Crystal & Symmetry & System & Theory & Remark & Result & experimental value \\
\hline
Mg$_2$CaAsSb & P3m1, trigonal & - & HSE & - & calculated largest energy gap near the Fermi level 1.572 eV; calculated occupied-unoccupied gap 1.572 eV & - \\
cinnabar (mercury(II) sulfide) & P3$_2$21, trigonal & Te$_{\mathrm{S}}$, 1 of 12 replaced & rev-vdW-DF2 & doubtful: two programs disagree under rev-vdW-DF2 & calculated largest energy gap near the Fermi level 1.005 eV; calculated occupied-unoccupied gap 1.005 eV & undoped HgS (α (cinnabar, hexagonal), P3121): band gap 2.0 eV \\
GaB4P5 & Imm2 & - & DSH & - & calculated largest energy gap near the Fermi level 1.018 eV; calculated occupied-unoccupied gap 1.018 eV & - \\
InPt$_2$Hf$_2$Sb & Fdd2, orthorhombic & Li$_{\mathrm{i}}^{0}$, 24 atoms/cell & HSE & - & calculated largest energy gap near the Fermi level 1.147 eV; calculated occupied-unoccupied gap 0.000 eV & - \\
Cd$_5$MgSeTe$_5$ & Pm, monoclinic & Br$_{\mathrm{Se}}$, 1 of 4 replaced & GGA-PBEsol & - & calculated largest energy gap near the Fermi level 0.666 eV; calculated occupied-unoccupied gap 0.000 eV & - \\
Zn$_5$MgSSe$_5$ & Cm, monoclinic & V$_{\mathrm{Se}}^{0}$ (site 2 of 5), 36 atoms/cell & r²SCAN0 & doubtful: the k-mesh, or the interpolation on it, may be too coarse & calculated largest energy gap near the Fermi level 3.325 eV; calculated occupied-unoccupied gap 3.325 eV & - \\
LiBeN & P21/c & As substituting for N, 1 in 16 & LDA & - & calculated largest energy gap near the Fermi level 2.371 eV; calculated occupied-unoccupied gap 2.371 eV & - \\
delafossite CuAlO2 & R-3m & - & r²SCANh & - & calculated largest energy gap near the Fermi level 3.184 eV; calculated occupied-unoccupied gap 3.184 eV & - \\
AgIF$_6$ & Fm-3m, cubic & - & HSE & - & calculated largest energy gap near the Fermi level 3.614 eV; calculated occupied-unoccupied gap 3.614 eV & - \\
rhombohedral BiFeO3 & R3c & Sc substituting for Fe, 1 in 8 & HSE & - & calculated largest energy gap near the Fermi level 3.490 eV; calculated occupied-unoccupied gap 3.490 eV; net magnetic moment of the simulation cell (spin only) 5 μ_B; largest on-site spin moment 4.080 μ_B & - \\
BiSnSbTe$_4$ & - & Te$_{\mathrm{Sb}}^{0}$ in a sheet, 28 atoms/cell & BLYP & - & calculated largest energy gap near the Fermi level 0.303 eV; calculated occupied-unoccupied gap 0.000 eV & - \\
Ag$_3$PSe$_4$ & Pmn2$_1$, orthorhombic & silver-site vanadium (site 1 of 2), doped with 8.33% vanadium & HSE & - & calculated largest energy gap near the Fermi level 1.221 eV; calculated occupied-unoccupied gap 1.221 eV & - \\
K2NaGaI4 & P2/m & - & DSH & - & calculated largest energy gap near the Fermi level 4.858 eV; calculated occupied-unoccupied gap 4.858 eV & - \\
VTaCu$_6$Te$_8$ & P-4m2, tetragonal & - & HSE & - & calculated largest energy gap near the Fermi level 1.361 eV; calculated occupied-unoccupied gap 1.361 eV & - \\
LiCaUF8 & I-4 & tungsten dopant on a uranium site, 1 out of 4 & HSE & doubtful & calculated largest energy gap near the Fermi level 2.696 eV & - \\
AlIn$_3$As$_2$Sb$_2$ & R3m, rhombohedral & - & PBEsol0 & - & calculated largest energy gap near the Fermi level 0.542 eV; calculated occupied-unoccupied gap 0.542 eV & - \\
H$_2$MoO$_3$Cl$_2$ & Pmn2$_1$, orthorhombic & W$_{\mathrm{Mo}}$, 1 of 4 replaced & DD-RSH-CAM & - & calculated largest energy gap near the Fermi level 4.401 eV; calculated occupied-unoccupied gap 4.401 eV & - \\
Ag$_4$SiSe$_4$ & Cm, monoclinic & - & GGA-PBEsol & - & calculated largest energy gap near the Fermi level 0.206 eV; calculated occupied-unoccupied gap 0.206 eV & - \\
ordered In$_{0.5}$Al$_{0.5}$N & R3m, rhombohedral & - & GW (G0W0@r²SCAN) & - & calculated largest energy gap near the Fermi level 1.436 eV; calculated occupied-unoccupied gap 1.436 eV & In0.5Al0.5N (alloy, wurtzite, P63mc): optical gap 2.56 eV (film, sputtered on sapphire, degenerate n-type 10^20-10^21 cm-3, Burstein-Moss shifted) \\
AlGa$_4$BP$_6$ & P3m1, trigonal & - & HSE & - & calculated largest energy gap near the Fermi level 1.510 eV; calculated occupied-unoccupied gap 1.510 eV & - \\
Rb2PbZnF6 & Fm-3m & Cl substituting for F, 1 in 24 & r²SCAN & - & calculated largest energy gap near the Fermi level 4.169 eV; calculated occupied-unoccupied gap 4.169 eV & - \\
SnCdAg$_2$SSe$_3$ & Cm, monoclinic & I$_{\mathrm{Se}}$ (site 2 of 2), 1 of 12 replaced & HLE17 & - & calculated largest energy gap near the Fermi level 0.839 eV; calculated occupied-unoccupied gap 0.000 eV & - \\
ordered Ba$_{0.2}$Sr$_{0.8}$O & C2/m, monoclinic & Se$_{\mathrm{O}}$ (next to 2 Ba and 4 Sr), doped with 4% selenium & DD-RSH-CAM & - & calculated largest energy gap near the Fermi level 5.326 eV; calculated occupied-unoccupied gap 5.326 eV & - \\
Ga$_7$P$_3$As$_2$Sb$_2$ & P1, triclinic & V$_{\mathrm{Ga}}^{0}$ (site 1 of 7), 28 atoms/cell & HSE & - & calculated largest energy gap near the Fermi level 0.803 eV; calculated occupied-unoccupied gap 0.000 eV & - \\